With r²SCAN, we obtain for tetragonal CsTl₂NbTe₄ [I4̄2m] a mean atomic volume of 40.7 Å³/atom.